First-principles data

Formula	Space group	Case	Theory	Remark	Result	measured
CaAlSi	I4₁md, #109	(110)-oriented surface, film thickness 13.4 Å	MVS	-	calculated band gap 0.0 eV	bulk CaAlSi (phase not stated): band gap 0 eV (a metal, no gap)
KHgSe	C2/m, #12	(001)-oriented surface, film thickness 14.5 Å	HSE06@PBE	-	ionization energy 3.7 eV	-
WTiMo₂Se₈	Pmm2, #25	neutral Se vacancy (VSe) (next to 2 Mo and 1 Ti), vs. pure elements, 24 atoms/cell	r²SCAN+rVV10	-	defect formation energy 2.4 eV	-
Pt₂SSeTe₂	P3̄m1, #164	Br atom occupying a S lattice site (BrS), 1/6 substitution	PET-MAD-S 1.6 (machine-learned potential)	doubtful: it includes the strain energy of another functional's geometry	substitution energy 0.2 eV	-
CaAuBiSe3	P21/m	(010) surface, 4.0 Å film	PET-OMAD-S (machine-learned potential)	-	surface energy 0.3 J/m2	-
NdCo2P2	I4/mmm	-	PBEsol	-	net moment 0.9 μB/atom	-
WRu₅Si₄	P4/mmm, #123	Pd atom occupying a Ru lattice site (PdRu) (8-fold site), 20% Pd substitution	BEEF-vdW	doubtful	density of states within about 0.4 eV of the Fermi level 0.390 states/eV per atom	-
BaCu2P2	P4/nmm	(100) surface, 8.5 Å film	PBEsol+D3(BJ)	-	density of states within about 0.2 eV of the Fermi level 0.444 states/eV per atom	-
ScHf₃Zn₈	P3m1, #156	neutral Zn-on-Hf antisite defect (ZnHf) (next to 3 Hf, 1 Sc and 12 Zn), vs. pure elements, 36 atoms/cell	PBEsol	-	defect formation energy 0.4 eV	-
MgHg₂ZnS₄	R3m, #160	(112̄0)-oriented surface, film thickness 6.0 Å	AM05	-	calculated smallest direct gap 2.039 eV	-
HfZrSn₂S₈	C2/m, #12	neutral S vacancy (VS) (next to 1 Hf, 1 Sn and 1 Zr), vs. pure elements, 24 atoms/cell	vdW-DF3-opt1	doubtful: it includes the strain energy of another functional's geometry	defect formation energy 1.7 eV	-
Sc₃GeS₂	Immm, #71	-	PET-OMat-S (machine-learned potential)	-	shear modulus (Hill average) 54.97 GPa; Young's modulus (Hill average) 137.0 GPa; Poisson's ratio (Hill average) 0.246; longitudinal speed of sound in a polycrystal 6.406 km/s; transverse speed of sound in a polycrystal 3.720 km/s; elastic Debye temperature 461.2 K	-